{"compound": "LaGd₂Mg₃Ir₂Pt", "space_group": "Amm2", "method": "r2SCAN", "DOS at EF with SOC [per eV per atom]": 0.54}
{"compound": "Ir₂B₃", "space_group": "C2/m", "method": "r2SCAN", "volume [A^3/atom]": 10.1}
{"compound": "C13H18N4O3", "space_group": "C2/c", "method": "r2SCAN+rVV10", "average Bader volume of C [Å³]": 9.4, "average Bader volume of H [Å³]": 4.9, "average Bader volume of O [Å³]": 18.7, "average Bader volume of N [Å³]": 14.7}
{"compound": "Mg4Pd3Ag", "space_group": "R-3m", "method": "r2SCAN", "average Mg Bader charge [e]": 1.58, "average Pd Bader charge [e]": -1.70, "average Ag Bader charge [e]": -1.22}